formula  symmetry  case  method  remark  result
Hg$_{3}$SSe$_{2}$ (13$\bar{3}$)  #9  -  r²SCAN  -  surface energy 0.21 J m⁻²
B$_{4}$NbSm (10$\bar{1}$2)  #191  -  r²SCAN  -  electron work function 3.49 eV
Al2Mo3O12  R-3c  -  r²SCAN  -  density ρ 3.25 g/cm³; decomposition energy (negative if stable) -26 meV/atom; crystal binding energy relative to isolated atoms 5.88 eV per atom
Ba$_{2}$NiSi$_{3}$  #189  -  r²SCAN  -  volume 24.4 A^3/atom
η-carbide CCo$_{2}$W$_{4}$  -  -  r²SCAN  -  volume 12.7 A^3/atom
B$_{6}$MnO$_{18}$Sr$_{6}$Y  #2  temperature: 300, mass of: Sr, mass: 137.3  Boltzmann equation in r²SCAN+U, with Sr's mass set to 137.3  without scattering by spins  orientation-averaged phonon thermal conductivity at 300 K from the Boltzmann transport equation using r²SCAN+U and a modified mass for one element 1.81 W/mK; maximum directional κ$_{lat}$ at T = 300 K from the phonon BTE with r²SCAN+U force constants and an artificial mass for one element 1.99 W/mK; lowest directional κ$_{L}$ at 300 K (r2SCAN+U, phonon BTE, one element's mass altered) 1.68 W/mK; ratio of κ$_{ph}$ in the most conductive direction to that in the least conductive at 300 K with one element assigned a different mass (BTE, r2SCAN with Hubbard U) 1.19; directionally averaged lattice thermal conductivity of the isotopically pure crystal at 300 K from the Boltzmann transport equation using r²SCAN+U, with an altered atomic mass for one element 1.82 W/mK; a-axis lattice thermal conductivity at 300 K (BTE, r2SCAN+U, atomic mass of one element modified) 1.80 W/mK
C$_{2}$InZr$_{4}$ (023)  #63  -  r²SCAN  -  electron work function 3.57 eV
Ca2ZrO4  Pbam  (101) surface  r²SCAN  -  surface energy 1.21 J m⁻²